Calculated properties

Au(001) on HfO2(111) (baddeleyite structure)
functional: r2SCAN+rVV10 with HSE06 band edges
E_c − E_F at the interface: 2.30 eV
observed: Au on HfO2: Schottky barrier for electrons = 3.7 eV (ALD film on (100) Si, internal photoemission)

P-3m1 Co2AlSi2(01-11) on Amm2 BaTiO3(010)
functional: r2SCAN+rVV10 with HSE06 band edges
remark: this method failed a lab check: a barrier's change between two metals on one substrate
E_c − E_F at the interface: 0.16 eV
E_F − E_v at the interface: 3.36 eV

Al(001) contact on Ge(001) with interfacial Ge replaced by Si, 1.55 × 10¹⁴ atoms per square centimeter
functional: HSE06
remark: an idealized interface; the same calculation in r2SCAN failed its lab check
Schottky barrier height for electrons, φ_Bn: 0.41 eV
p-type Schottky barrier height: 0.34 eV

amorphous Hf0.7Ga0.3O1.85/ML MoS2
functional: r2SCAN with hybrid band edges
remark: a learned potential made the glass; this method failed its lab check
CBM of the insulator relative to the semiconductor: 1.877 eV
VBM of the semiconductor relative to the insulator: 2.002 eV

YPd3 on a diamond(001) substrate
functional: r2SCAN with HSE06 band edges
remark: this method failed its lab check
E_c − E_F at the interface: 3.95 eV
E_F − E_v at the interface: 1.34 eV

YAu on an AlN(10-10) substrate
functional: r2SCAN with HSE06 band edges
remark: this method failed its lab check
E_c − E_F at the interface: 2.65 eV
E_F − E_v at the interface: 2.96 eV

HfSn on a BeTe(110) substrate
functional: r2SCAN with HSE06 band edges
remark: this method failed its lab check
E_c − E_F at the interface: 2.12 eV
E_F − E_v at the interface: 0.29 eV

α-FeSi2 on a Ga2AsP(110) substrate
functional: r2SCAN with HSE06 band edges
remark: this method failed a lab check: a barrier's change between two contacts on one III–V crystal; this method failed a lab check: a barrier's change between two nitrides or other such compounds on Si or Ge
E_c − E_F at the interface: 0.99 eV
E_F − E_v at the interface: 0.82 eV

trigonal Ta2C(0001)/cubic InSb(111)A stack
functional: r2SCAN+rVV10 with HSE06 band edges
remark: this method failed a lab check: a barrier's change between two metals on one substrate
E_c − E_F at the interface: 0.22 eV
E_F − E_v at the interface: -0.13 eV

Te substituting for Si at the NiSi(100)/Si(111) interface, 1.3 × 10¹⁴ atoms per square centimeter
functional: HSE06
remark: an idealized interface; the same calculation in r2SCAN failed its lab check
Schottky barrier height for electrons, φ_Bn: 0.41 eV
p-type Schottky barrier height: 0.74 eV

R-3m Sb(0001) on P63/mmc InGaO3(0001)
functional: r2SCAN+rVV10 with HSE06 band edges
remark: this method failed a lab check: a barrier's change between two metals on one substrate
E_c − E_F at the interface: -0.33 eV
E_F − E_v at the interface: 3.63 eV

amorphous Y0.9Ba0.1O0.88N0.38/4H-SiC
functional: r2SCAN with hybrid band edges
remark: a learned potential made the glass; this method failed a lab check: barrier for electrons
CBM of the insulator relative to the semiconductor: -0.106 eV

TaSn2 on Si(111)
functional: r2SCAN with HSE06 band edges
remark: this method failed its lab check
E_c − E_F at the interface: 0.59 eV
E_F − E_v at the interface: 0.53 eV

tetragonal TiAl(110)/cubic AgCl(100) stack
functional: r2SCAN+rVV10 with HSE06 band edges
remark: this method failed a lab check: a barrier's change between two metals on one substrate
E_c − E_F at the interface: -0.26 eV
E_F − E_v at the interface: 2.62 eV

WIr3 on InAlP2(001)
functional: r2SCAN with HSE06 band edges
remark: this method failed its lab check
E_c − E_F at the interface: 1.15 eV
E_F − E_v at the interface: 1.08 eV

cubic MgPd(111)/hexagonal WSe2(0001) stack
functional: r2SCAN+rVV10 with HSE06 band edges
remark: this method failed a lab check: a barrier's change between two metals on one substrate
E_c − E_F at the interface: 0.58 eV
E_F − E_v at the interface: 0.83 eV

tetragonal WSi2(001)/rock-salt LuN(100) stack
functional: r2SCAN+rVV10 with HSE06 band edges
remark: this method failed a lab check: a barrier's change between two metals on one substrate
E_c − E_F at the interface: -0.38 eV
E_F − E_v at the interface: 1.45 eV

MgEr on a GaN(10-10) substrate
functional: r2SCAN with HSE06 band edges
remark: this method failed its lab check; 4f levels left out
E_c − E_F at the interface: 1.12 eV
E_F − E_v at the interface: 2.03 eV

TiIr3 on a GaN(000-1) substrate
functional: r2SCAN with HSE06 band edges
remark: this method failed its lab check
E_c − E_F at the interface: 2.27 eV
E_F − E_v at the interface: 0.88 eV

Se substituting for Si at the Y3Si5(0001)/Si(111) interface, 1.3 × 10¹⁴ atoms per square centimeter
functional: HSE06
remark: a lone dopant may differ; an idealized interface; the same calculation in r2SCAN failed its lab check
Schottky barrier height for electrons, φ_Bn: 0.14 eV
p-type Schottky barrier height: 1.01 eV

Pm-3m BaNbO3(110) on P-4m2 Ga2AsP(100) [zincblende (110)]
functional: r2SCAN+rVV10 with HSE06 band edges
remark: this method failed a lab check: a barrier's change between two metals on one substrate
E_c − E_F at the interface: 0.78 eV
E_F − E_v at the interface: 0.98 eV

Ti5Si3 on Ge(111)
functional: r2SCAN with HSE06 band edges
E_c − E_F at the interface: 0.53 eV
E_F − E_v at the interface: 0.12 eV

trigonal PtSe2(0001)/cubic RbHgF3(100) stack
functional: r2SCAN+rVV10 with HSE06 band edges
remark: this method failed a lab check: a barrier's change between two metals on one substrate
E_c − E_F at the interface: 1.29 eV
E_F − E_v at the interface: 0.94 eV

Pd on an InGaP2(001) substrate
functional: r2SCAN with HSE06 band edges
remark: this method failed a lab check: a barrier's change between two contacts on one III–V crystal; this method failed a lab check: a barrier's change between two nitrides or other such compounds on Si or Ge
E_c − E_F at the interface: 0.90 eV
E_F − E_v at the interface: 0.84 eV

Pb on an InAlAs2(110) substrate
functional: r2SCAN with HSE06 band edges
remark: this method failed a lab check: a barrier's change between two contacts on one III–V crystal; this method failed a lab check: a barrier's change between two nitrides or other such compounds on Si or Ge
E_c − E_F at the interface: 0.83 eV
E_F − E_v at the interface: 0.53 eV

Fm-3m NiSi2(110) on I-42d CuGaS2(110)
functional: r2SCAN+rVV10 with HSE06 band edges
remark: this method failed a lab check: a barrier's change between two metals on one substrate
E_c − E_F at the interface: 1.03 eV
E_F − E_v at the interface: 1.16 eV

V on a Cd2SeTe(001) substrate
functional: r2SCAN with HSE06 band edges
remark: this method failed a lab check: a barrier's change between two contacts on one III–V crystal; this method failed a lab check: a barrier's change between two nitrides or other such compounds on Si or Ge
E_c − E_F at the interface: 0.04 eV
E_F − E_v at the interface: 1.06 eV

trigonal Ta2C(0001)/hexagonal MoTe2(0001) stack
functional: r2SCAN+rVV10 with HSE06 band edges
remark: this method failed a lab check: a barrier's change between two metals on one substrate
E_c − E_F at the interface: 0.41 eV
E_F − E_v at the interface: 0.80 eV

WB2 on InGaAs2(001)
functional: r2SCAN with HSE06 band edges
remark: this method failed its lab check
E_c − E_F at the interface: -0.31 eV
E_F − E_v at the interface: 0.83 eV

Nb3Ir on 6H-SiC(000-1)
functional: r2SCAN with HSE06 band edges
remark: this method failed its lab check
E_c − E_F at the interface: 1.14 eV
E_F − E_v at the interface: 1.77 eV

W on an InAlAs2(110) substrate
functional: r2SCAN with HSE06 band edges
remark: this method failed a lab check: a barrier's change between two contacts on one III–V crystal; this method failed a lab check: a barrier's change between two nitrides or other such compounds on Si or Ge
E_c − E_F at the interface: 0.40 eV
E_F − E_v at the interface: 0.96 eV

P21/m NbSe3(10-1) on P-3m1 La2O3(0001)
functional: r2SCAN+rVV10 with HSE06 band edges
remark: this method failed a lab check: a barrier's change between two metals on one substrate
E_c − E_F at the interface: 3.72 eV
E_F − E_v at the interface: 1.56 eV